Computed values

Crystal & System & Theory & Remark & Huang Rhys factor (charge -2, from the geometry of charge -1) \\
\hline
gallium nitride GaN & Li–F complex ($\mathrm{Li_{Ga}}$–$\mathrm{F_{i}}$), spin magnetic moments of 0 and 1 μB in charge states -1 and -2, respectively & r²SCAN & a lower electronic state was found; one vibration describes it poorly; from an extrapolated curve; such values missed their lab check & 91 \\